DFT results

Q: What does r²SCAN+rVV10 give for one Kr atom in non-crystalline Si<sub>2</sub>N<sub>2</sub>O (at one cell's bottleneck, in a ring of 6 Si, 5 N and 1 O atoms, centred 1.72 Å from the nearest atom of the undisturbed glass, closest contact Kr to Si 2.35 Å) (remark: not checked against measurements; a learned potential made the glass; bonds of the glass change)?
A: The overall permeation barrier along the optimal minimum-energy path (MEP) through the glass, referenced to the isolated gas species is 6.46 eV, the activation energy for diffusion, from the most stable site to the top of the easiest path through the glass is 6.08 eV and the change in the permeation barrier due to zero-point motion is 0.03 eV.

Task: estimate the r2SCAN result for substitutional Sb on the Al site in α-aluminum(III) oxide (net spin 0 μB at charge 0 and 1 μB at charge -1) (remark: such energies were too low in their lab check).
Answer: vertical photoionization energy for electron emission from charge state -1 2.81 eV and vertical transition energy for radiative hole capture, initial charge state -1 4.34 eV

Task: estimate the PBE0-D3(BJ)//ωB97X-D3(BJ) result for the gas-phase electron-impact dissociative ionization e + OsH<sub>2</sub> → OsH⁺ + H + 2e (remark: not checked against measurements).
Answer: thermochemical onset at 0 K 10.97 eV

Task: estimate the r²SCAN+rVV10 result for the reaction O-H* + HfCp(NMe2)3 → O-Hf(C5H5)(NMe2)2* + HNMe2 (HfCp(NMe2)3 = (cyclopentadienyl)tris(dimethylamido)hafnium) on a-Ta<sub>2</sub>O<sub>5</sub> with an OH site density of 4.7 sites/nm² (1.27 nm² cell) (remark: not checked against measurements; one patch of a glass that a learned potential made; the slab has a lower form).
Answer: reaction energy from the separated reactants to the adsorbed products -2.77 eV, reaction energy to the fully separated products, referenced to the separated reactants -1.79 eV, reaction energy from the separated reactants to the separated products, with the surface annealed -1.93 eV and gaseous product desorption energy 0.98 eV

Q: What does rev-vdW-DF2 give for an adsorbate layer of SiH on TaSi<sub>2</sub>(10-12) with Si termination (1.53 nm² cell)?
A: The work function for an areal density of 0.7 adsorbates per nm² is 4.89 eV, the mean Bader partial charge summed over each adsorbate, at 0.7 adsorbates per square nanometer is -0.21 e, the work function for an areal density of 2.0 adsorbates per nm² is 4.75 eV, the mean Bader partial charge summed over each adsorbate, at 2.0 adsorbates per square nanometer is -0.19 e, the work function for an areal density of 3.9 adsorbates per nm² is 4.62 eV and the mean Bader partial charge summed over each adsorbate, at 3.9 adsorbates per square nanometer is -0.20 e.

Q: What does ωB97M-V/SMD//B3LYP-D4 give for the aqueous cleavage of the Sn-O bond of Sn(OH)3-OZn(OH)(H2O)2 (a cluster model of an oxide of In, Ga, Zn or Sn, such as IGZO or ITO) by H3PO4 (3 further explicit waters, etchant at 1 mol/L, a path on which the metal first binds the new group) (remark: this method missed its lab check; no saddle was found, so a constrained structure stands in for it; includes the metal's uptake of water; the metal may hold too few waters; forms with a further bridge, which can be much lower, were left out)?
A: The ΔG of TS1 for Sn-O bond formation at 25 °C with respect to the separate reactants is -91.0 kJ/mol.

Q: What does transition-state theory on optB88-vdW//r²SCAN+rVV10 give for the reaction Mo(NtBu)2(NMe2)2 → Mo(NtBu)2(NMe2)* + NMe2* (Mo(NtBu)2(NMe2)2 = bis(tert-butylimido)bis(dimethylamido)molybdenum) at a full inhibitor layer of ethanol (bound by EtOH → C2H5O* + ½ H2; 6.7 per nm²) on bare W(110) (1.48 nm² cell, gas at 10 Pa) (remark: not checked against measurements; a higher saddle may lie on the way; a product has no bond to the surface, and might desorb; an unconfirmed saddle; the inhibitors move aside, over an unknown barrier; with estimated vibrations)?
A: The log10(r<sub>net</sub> / s⁻¹) per site at 150 °C, competing reactions neglected is -43.8, the log10(r<sub>net</sub> / s⁻¹) per site at 250 °C, competing reactions neglected is -36.7 and the log10(r<sub>net</sub> / s⁻¹) per site at 350 °C, competing reactions neglected is -31.8.

Q: What does r²SCAN with half a core hole give for an O atom (neighbours Zn at 1.92 Å (which has 4 O), Zn at 1.95 Å (4 O), In at 2.16 Å (5 O), In at 2.60 Å (5 O)) in amorphous InGaZnO4 (cooled at 270 K/ps) (defect-free, quenched sample 4, rearranged to a lower form, 1 eV broadening, energy scale calibrated to ZnO's measured peak) (remark: not checked against measurements; a learned potential made the glass)?
A: The O K-edge absorption cross section at the 1st of 3 peaks is 1.01 Mb, the maximum cross-section σ<sub>max</sub> of O K-edge absorption peak 2 of 3 is 1.03 Mb and the oxygen K-edge X-ray absorption cross section at peak 3 of 3 is 0.52 Mb.

Task: estimate the rev-vdW-DF2 result for the I_Ru defect 3.0 Å below the Ru(10-10) surface (remark: this method missed its lab check on pure metals).
Answer: I-for-Ru substitutional energy with μ(I) = E(HI, gas) − ½E(H<sub>2</sub>, gas) and μ(Ru) = E(solid Ru) per atom 3.79 eV and segregation energy ΔE<sub>seg</sub> referenced to a like site 4.6 Å beneath the surface (negative values favour this site) 0.15 eV

Q: What does B2GP-PLYP-D3(BJ)//ωB97X-D3(BJ) give for the gas-phase dissociation SnI3 → SnI2 + I (remark: not checked against measurements)?
A: The bond cleavage energy at 0 K is 1.03 eV.

Task: estimate the r²SCAN + T-matrix and Boltzmann transport result for substitutional Sb on the B site in c-boron nitride (charge +2, no free-carrier scattering, 1e20 defects/cm³, 300 K, relaxation-time approximation) (remark: this method missed its lab check on dopants that give free carriers; the defect's scattering is probably a little low).
Answer: vibrational frequency below which modes carry 50% of the phonon heat flux 12 THz and MFP below which phonons contribute 50% of the lattice thermal conductivity 80 nm

Task: estimate the B2GP-PLYP-D3(BJ)//ωB97X-D3(BJ) result for the removal of NCO from gaseous AlH<sub>2</sub>(NCO) to leave AlH<sub>2</sub> (remark: not checked against measurements).
Answer: bond cleavage energy at 0 K 5.44 eV

Task: estimate the LAK on r²SCAN geometries result for an O atom (bonded to 3 In and 1 Zn; 3.01 Å from the defect) at an O vacancy (charge 0; the missing O was bonded to 3 In; nearest metals In at 1.5 Å, In at 1.9 Å, In at 2.6 Å, In at 3.0 Å and In at 3.5 Å) in amorphous In-Ga-Zn-O (In:Ga:Zn = 10:1:1) (remark: such values missed their lab check; a learned potential made the glass).
Answer: ¹⁷O quadrupolar coupling constant C_Q -1.86 MHz

Task: estimate the r²SCAN+rVV10 result for SiMe3Cl adsorbed on bare Si0.5Ge0.5(100), with buckled dimers (p(2×2)) (coverage 0.82 per nm², reacted: split into SiC3H9 (on Ge) and Cl (on Si), 1 Si-Cl bond opened) (remark: this method missed its lab check; one random arrangement of the alloy; other products may be lower).
Answer: E<sub>ads</sub> for reactive adsorption from the gas phase (negative if exothermic) -2.00 eV

Task: estimate the optB88-vdW//rev-vdW-DF2 result for the reaction PF2* → PF* + F* on Si-terminated hexagonal MoSi2(10-11) (remark: not checked against measurements; the surface itself rearranges).
Answer: reaction energy with each species adsorbed separately -0.34 eV

Task: estimate the r²SCAN+rVV10 result for the reaction Pb (adatom) + Si (top layer) → Pb (top layer) + Si (adatom) (incorporation of an adatom) on clean Si(001)-2×1 (2.36 nm² cell).
Answer: ⟨r⟩ of the Pb–host bonds with Pb in the adatom position 2.83 Å and mean lead–host bond length with lead in the outermost layer 2.78 Å

Q: What does scalar-relativistic ωB97M-V give for a pair of neutral H and O atoms in vacuum (lowest electronic state found, relative to the separate atoms) (remark: not checked against measurements)?
A: The V(r = 0.25 Å) is 147.1 eV, the V(r = 0.3 Å) is 96.16 eV, the V(r = 0.35 Å) is 63.26 eV, the V(r = 0.4 Å) is 41.40 eV, the V(r = 0.45 Å) is 26.61 eV and the V(r = 0.5 Å) is 16.47 eV.

Task: estimate the rev-vdW-DF2 result for Ti(C2H4)CpCl2 adsorbed on Al-terminated γ-TiAl(110).
Answer: q<sub>ads</sub> (Bader) -1.78 e, adsorption-induced work function change at a coverage of one adsorbate per 1.83 nm² 0.11 eV and largest harmonic frequency of the adsorbed species 3152 1/cm

Task: estimate the r²SCAN+rVV10//rev-vdW-DF2 result for CH<sub>3</sub>(ads) on CH-precovered Ir(111) with a CH areal density of 7.8 × 10^14 cm⁻² (1.03 nm² cell) (remark: the same calculation in rev-vdW-DF2 missed its lab check on clean surfaces).
Answer: E<sub>ads</sub> (negative if bound) -1.94 eV and change in adsorption energy relative to the clean surface (positive = weaker binding) 0.22 eV

Q: What does r²SCAN+rVV10 give for the reaction Si-N + NH3 → Si-NH2 + H-N of one molecule with one Si-N bond in non-crystalline Si<sub>3</sub>N<sub>4</sub> (at one 1.84 Å bond picked as typical, with the attacked Si bonded to 4 N, and the leaving N to 3 Si at angles of 102° and 118° to the bond, in the product) (remark: a learned potential made the glass; other bonds change too)?
A: The attacked-Si Bader charge is 3.10 e, the Bader charge of the leaving nitrogen is -1.89 e, the AIM charge on the nitrogen atom from the reactant molecule is -1.70 e and the q<sub>Bader</sub>(transferred H) is 0.37 e.

Q: What does ωB97M-V//ωB97X-D3(BJ) give for the IrO(OH)⁻ + OH dissociation channel of gas-phase IrO(OH)<sub>2</sub>⁻ (remark: not checked against measurements; a ground state's spin is unsure)?
A: The D(0 K) is 2.84 eV.

Q: What does r²SCAN molecular dynamics give for one impact of a neutral 15 eV Ar atom on bare monoclinic HfO2(-111) (incident along the normal, on a line that passes 0.80 Å from O 1.2 Å below the top and 1.59 Å from Hf 1.2 Å below the top, slab at 0 K, at the moment of the greatest force on the projectile) (remark: the total energy wasn't well conserved; one trajectory, not a mean)?
A: The kinetic energy E<sub>kin</sub> of the bombarding particle is 1.56 eV.

Task: estimate the rev-vdW-DF2 with HSE06 band edges result for substitutional Ti on the Sc site in ScAl<sub>7</sub>N<sub>8</sub> [Cm, No. 8] (an ordered alloy, with the pure elements as reservoirs) (remark: not checked against measurements).
Answer: formation energy with the Fermi level at midgap -0.04 eV and ground-state defect charge for E<sub>F</sub> − E<sub>V</sub> = E<sub>g</sub>/2 1 e

Q: What does B2GP-PLYP-D3(BJ)//ωB97X-D3(BJ) give for the gas-phase dissociative electron attachment e⁻ + GeH2Ph → GeHPh⁻ + H (remark: not checked against measurements)?
A: The thermochemical onset at 0 K is 1.17 eV.

Q: What does HSE06 on r²SCAN+rVV10 geometries give for gadolinium-doped GaN, hexagonal BN-like polymorph with planarity enforced, 8.33% cation-site doping (stress-free, one quasi-random Ga44Gd4N48 cell) (remark: this method missed its lab check; 4f levels left out)?
A: The computed electronic band gap (counting any defect levels) is 2.52 eV.

Task: estimate the scalar-relativistic PBE0 result for a pair of neutral B and C atoms in vacuum (lowest electronic state found, classical scattering by the repulsive part of the potential, by centre-of-mass energy) (remark: not checked against measurements).
Answer: momentum-transfer cross section at 100 eV 1.05 Å², momentum-transfer cross section at 300 eV 0.449 Å², momentum-transfer cross section at 1000 eV 0.156 Å² and momentum-transfer cross section at 3000 eV 0.0469 Å²

Task: estimate the PBEsol on rescaled r²SCAN geometries (VASP) result for substitutional Ti solute on the Ga site at a coherent (111) twin boundary in gallium monoarsenide (GaAs) [F-43m, No. 216] (a rotation twin, charge +1, relative to its site in the bulk on the polar fault's lower-energy side) (remark: not checked against measurements; uncertain by about 0.005 eV from the potential step across the fault).
Answer: relative defect energy ΔE at a hexagonal (h) site 1.2 Å from the fault mid-plane towards the anion-polar face -0.080 eV and site energy at 2.0 Å from the fault center toward the cation face (cubic stacking) -0.048 eV

Task: estimate the RPBE on rescaled r²SCAN geometries result for an isolated [10-10] nanowire with a diameter of 1.2 nm, made of molybdenum monophosphide (MoP) [P-6m2, No. 187] (44 atoms per repeat, as Mo22P22) (remark: not checked against measurements).
Answer: energy per atom relative to the bulk crystal at 0 K 0.652 eV per atom and energy relative to bulk, normalised to the nominal surface area (T = 0 K) 2.15 J/m2

Task: estimate the ωB97M-V//ωB97X-D3(BJ) result for gaseous Mo(PF3)4 (name: tetrakis(trifluorophosphine)molybdenum) (remark: not checked against measurements).
Answer: vertical ionisation energy (VIE) 8.81 eV, ionization energy (adiabatic) 8.06 eV, EA_vert 1.82 eV, adiabatic electron affinity 2.24 eV and vertical detachment energy of the anion 2.72 eV

Task: estimate the r²SCAN+rVV10 result for perovskite SrHfO<sub>3</sub> with 1 Mg and 2 Nb both substituting for Hf per 8 formula units (lowest arrangement found, stress-free, space group P-1) (remark: not checked against measurements).
Answer: average bond length at the Hf sites 2.072 Å, shortest Hf–ligand distance 2.046 Å, ECN of Hf 6, largest hafnium shift from the ideal position 0.00 Å and largest oxygen shift from the ideal position 0.48 Å

Task: estimate the a collision-limit estimate on CCSD(T)//PBE0-D3(BJ) result for the gas-phase reaction Si(NMe2) → Si + NMe2 (remark: not checked against measurements).
Answer: upper limit of log10 k∞ (k∞ in s⁻¹) at 200 °C -24.7, upper limit of log10 k∞ (k∞ in s⁻¹) at 300 °C -17.4 and upper limit of log10 k∞ (k∞ in s⁻¹) at 400 °C -12.2

Task: estimate the HSE06-D3(BJ)//r²SCAN+rVV10 result for tetrakis(dimethylamido)zirconium adsorbed on a full inhibitor layer of acetic acid (bound by AcOH + OH* → C2H3O2* + H2O; 3.4 per nm²), less one molecule per cell, on a-SiO<sub>2</sub> with an OH site density of 4.1 sites/nm² (1.45 nm² cell) (remark: not checked against measurements; one patch of a glass that a learned potential made; the slab has a lower form).
Answer: non-dissociative adsorption energy (negative if bound) -0.91 eV